Formula & Space group & experimental value & Theory & Result \\
\hline
cubic Laves phase lanthanum dialuminide & Fd-3m & density = 4.74 g/cm³ (X-ray density) & r²SCAN & density 4.76 g/cm³; energy above competing phases -66 meV/atom; cohesive energy 4.25 eV/atom; states at Fermi level 0.62 per eV per atom \\
ThHf2Co9 & R-3m & - & r²SCAN & density 11.22 g/cm³; energy above competing phases 35 meV/atom; cohesive energy 5.26 eV/atom; states at Fermi level 1.05 per eV per atom \\
nickel selenate & Cmcm & density = 4.808 g/cm³ (NiSO4 type, 298 K, X-ray density, X-ray powder diffraction) & r2SCAN+U & density 4.77 g/cm³; energy above competing phases -79 meV/atom \\
CaCo2Si3 & I4/mmm & - & r²SCAN & density 4.47 g/cm³; energy above competing phases 151 meV/atom; cohesive energy 4.62 eV/atom; states at Fermi level 0.52 per eV per atom \\
ZrPdSb & Pnma & - & r²SCAN & density 8.96 g/cm³; energy above competing phases 31 meV/atom; cohesive energy 4.90 eV/atom; states at Fermi level 0.41 per eV per atom \\
FeIr3 & Pm-3m & density = 19.3 g/cm³ (chengdeite, X-ray density) & r²SCAN & density 19.05 g/cm³; energy above competing phases 31 meV/atom; cohesive energy 6.59 eV/atom; states at Fermi level 0.93 per eV per atom \\
BaAgP & P6_3/mmc & - & r²SCAN & density 5.84 g/cm³; energy above competing phases -64 meV/atom; cohesive energy 3.65 eV/atom \\
Al2Sn4O10(O2) & P-1 & - & r2SCAN+rVV10 & density 4.70 g/cm³; energy above competing phases 344 meV/atom; cohesive energy 4.98 eV/atom \\
CrTi2O6 & C2/m & - & r2SCAN+U & density 4.78 g/cm³; energy above competing phases 131 meV/atom \\
MgGa3 & Pm-3m & - & r²SCAN & density 5.45 g/cm³; energy above competing phases 78 meV/atom; cohesive energy 2.60 eV/atom; states at Fermi level 0.30 per eV per atom \\
AgPb4 & Ccce & - & r²SCAN & density 10.68 g/cm³; energy above competing phases 52 meV/atom; cohesive energy 2.78 eV/atom; states at Fermi level 0.49 per eV per atom \\
coesite (silica) & - & density = 2270 kg/m³ (α tridymite), cohesive energy = 1853.9 kJ/mol (coesite, 298 K, enthalpy of atomisation from thermochemical data) & r2SCAN+rVV10 & density 2.94 g/cm³; energy above competing phases 5 meV/atom; cohesive energy 6.55 eV/atom \\